PBEsol on r2SCAN+rVV10 geometries run on unsupported 8-cation-layer HfO2 (011) slab cleaved from the antipolar Pbca phase, indices based on a 10.0 × 5.2 × 5.0 Å unit cell, bare surfaces (remark: not checked against measurements) finished: surface energy (mean of both faces) = 1.80 J/m², energy relative to the bulk monoclinic (P21/c) phase = 550.5 meV per cation, energy of the crystal that it was cut from relative to the bulk monoclinic (P21/c) phase = 42.3 meV per cation, magnitude of the difference between its faces' vacuum levels = 0.00 eV